Calculated properties

## GaLaO2S in No. 99
WC results
theoretical band-gap energy: 1.2 eV

## RbBiTe2 in R-3m
DFT-LDA results
theoretical band-gap energy: 1.0 eV

## Ag4KCsRb2Te4 in No. 12
vdW-DF3-opt1 results
theoretical band-gap energy: 0.3 eV

## SrNiF6 in R-3m
HSE06 hybrid DFT results
theoretical band-gap energy: 3.7 eV